DFT results

Mg4ZnGa (R-3m, rhombohedral) by r2SCAN meta-GGA => unscreened plasma energy of free electrons 6.26 eV, least unscreened plasma energy over polarisations 5.94 eV, lowest plasmon 1.96 eV, width of clear window above plasmon 0.00 eV, plasmonic quality −ε1/ε2 at 633 nm 0.05, sunlight absorbed by an opaque piece 27 %
Ag2GaTe3 (Cc, monoclinic) by r2SCAN+rVV10 => states at the Fermi level 0.49 per eV per atom